Ca2PF [Pmmn, orthorhombic], (001) plane strained biaxially by +3% by GGA-PBEsol → calculated lowest direct bandgap 1.201 eV
half-Heusler TiPtGe [F-43m], -1.5% biaxial strain in the (110) plane by GGA-PBEsol → calculated lowest direct bandgap 1.754 eV
RbHgF [P4/nmm, tetragonal] by SCAN → calculated lowest direct bandgap 2.250 eV
GaIn2AlN4 [Cmmm, orthorhombic], keeping the ScIn2AlN4 lattice by B1WC → calculated lowest direct bandgap 1.425 eV
H3OCl [R3m] by HSE06+D3 → calculated lowest direct bandgap 6.854 eV
SrCaHgP2 [Cmc21, orthorhombic] by DD-r2SCANH → calculated lowest direct bandgap 1.319 eV
AgICl6 [Fm-3m, cubic] by SCAN0 → calculated lowest direct bandgap 2.651 eV
MgGa2O4 [Cmcm] by r²SCAN → calculated lowest direct bandgap 3.833 eV
In5Ga2P5As2 [R3m], at 2 GPa by AM05 → calculated lowest direct bandgap 0.243 eV
NaAlAsH [P63mc, hexagonal], -2% strain applied along the [11-20] axis by r²SCAN → calculated lowest direct bandgap 3.108 eV
Pb5SSe2Te2 [R-3m, rhombohedral] by r²SCAN → calculated lowest direct bandgap 0.736 eV
zinc-blende GaN [F-43m], +4.5% shear strain between [110] and [001] by DD-r2SCANH+SOC → calculated lowest direct bandgap 3.286 eV [measured: unstrained GaN (zincblende, F-43m): band gap 3.3 eV (0 K, direct)]
Zn4SSe2Te [R3m] by r2SCAN+SOC → calculated lowest direct bandgap 0.595 eV
CsLi2BiBr6 [R-3] by optB88-vdW → calculated lowest direct bandgap 3.433 eV
In2S3 [C2/m] by HSE06+D3(BJ) → calculated lowest direct bandgap 1.857 eV [measured: In2S3 (β, I41/amd): smallest direct gap 2.03 eV (300 K, optical)]
Al3B2As5 [Imm2, orthorhombic], under biaxial strain of +3% in the (100) plane, other dimensions fixed by HSE → calculated lowest direct bandgap 1.503 eV, ΔE vs. the undeformed cell 25.04 meV per atom, average of the two in-plane principal stresses (tension taken as positive) 6.642 GPa
RhPSe [P213, cubic] by HISS → calculated lowest direct bandgap 2.562 eV
wurtzite BeS, (0001) plane strained biaxially by -1% by DD-RSH-CAM → calculated lowest direct bandgap 6.855 eV
MgIn2Se4 [I-42m, tetragonal] by WC → calculated lowest direct bandgap 0.974 eV
Ga7P2As3Sb2 [R3m, rhombohedral] by TASK → calculated lowest direct bandgap 0.369 eV
In4P3Sb [Amm2, orthorhombic] by HSE → calculated lowest direct bandgap 0.320 eV
orthorhombic Cd2SnO4 by HSE → calculated lowest direct bandgap 2.087 eV
Na3MoO3F3 [R3], -1.5% biaxial strain in the (0001) plane by mTASK → calculated lowest direct bandgap 5.455 eV
BiGaO3 [Pcca] by HSE → calculated lowest direct bandgap 3.207 eV